{"formula": "Mn2F5", "sg": "P-1", "xc": "r²SCAN+U+rVV10", "largest local moment [Bohr magnetons]": 4.10, "volume magnetization μ0M [T]": 0.00, "energy change from FM to the most stable non-FM ordering [meV per magnetic atom]": -6}
{"formula": "tetragonal IrAu3Zn5", "sg": "No. 107", "xc": "r2SCAN", "mass per unit volume [g/cm^3]": 13.69, "cohesive energy of the solid [eV/atom]": 2.95, "total DOS at the Fermi energy [per eV per atom]": 0.22}
{"formula": "trigonal Na2EuHg2", "sg": "No. 164", "xc": "PBE", "volume [Å³/atom]": 32}
{"formula": "orthorhombic SrSmCuSe3", "sg": "No. 63", "xc": "PBE", "volume [Å³/atom]": 26}
{"formula": "rhombohedral GdYN2", "sg": "No. 166", "xc": "r2SCAN", "remark": "the magnetic order is undecided", "largest local moment [Bohr magnetons]": 6.92, "volume magnetization μ0M [T]": 1.36, "abs(P(EF)) [%]": 100, "energy change from FM to the most stable non-FM ordering [meV per magnetic atom]": 0.0}
{"formula": "tetragonal RhSn4", "sg": "No. 123", "xc": "r2SCAN", "heat of formation [eV/atom]": -0.2}
{"formula": "hexagonal Gd3Rh2In4", "sg": "No. 189", "xc": "r2SCAN", "total magnetic moment per atom [μB/atom]": 0.0}
{"formula": "cubic Ca3AsCl3", "sg": "No. 221", "xc": "DD-RSH-CAM with spin-orbit coupling", "theoretical minimum direct energy gap less the fundamental gap with the dielectric-dependent range-separated hybrid DD-RSH-CAM [eV]": 0.00}
{"formula": "monoclinic AlSbTe", "sg": "No. 9", "xc": "r²SCANh", "total magnetic moment per atom [μB/atom]": 0.0}
{"formula": "K4TiMn2As4", "sg": "I-42m", "xc": "r²SCAN+rVV10", "theoretical E_gap [eV]": 0.7}
{"formula": "tetragonal ordered BaMg0.5Hg0.5O2", "sg": "No. 123", "xc": "r²SCAN+rVV10", "heat of formation [eV/atom]": -2.3}
{"formula": "rhombohedral CrVO3", "sg": "No. 155", "case": "element: V", "xc": "PBEsol+U+V (U and V by linear response)", "maximum atomic moment m_max within PBEsol+U+V [Bohr magnetons]": 2.48}
{"formula": "triclinic (C3NSCl3)2(Cl2)", "sg": "No. 2", "xc": "r²SCAN+D4", "heat of formation [eV/atom]": 0.0}
{"formula": "trigonal vanadium(II) chloride (VCl2)", "sg": "No. 163", "case": "transition: Néel", "xc": "r²SCAN+U+rVV10 fit to orders, mean field", "MFA antiferromagnetic transition temperature T_N by energy-mapping analysis [K]": 385}
{"formula": "MgAgAl", "sg": "Cmcm", "xc": "r2SCAN", "volume [Å³/atom]": 18}
{"formula": "EuPb", "sg": "P4/mmm", "xc": "r²SCAN+rVV10", "mass per unit volume [g/cm^3]": 9.80, "cohesive energy of the solid [eV/atom]": 3.48, "total DOS at the Fermi energy [per eV per atom]": 0.43}